[BSE on r2SCAN] CO2 [Pa-3]: C K-edge XLD = 0.00 Mb, energy of the first C K-edge peak below the conduction band minimum (BSE) = 7.7 eV
[BSE on r2SCAN] NaOCN [R3m]: C K-edge XLD = 23.00 Mb, energy of the first C K-edge peak below the conduction band minimum (BSE) = 4.9 eV
[BSE on r2SCAN] magnesite (magnesium carbonate) [R-3c]: C K-edge XLD = 26.80 Mb, energy of the first C K-edge peak below the conduction band minimum (BSE) = 6.3 eV
[BSE on r2SCAN] CH2O2F2·HF [P-1]: C K-edge XLD = 30.50 Mb, energy of the first C K-edge peak below the conduction band minimum (BSE) = 5.1 eV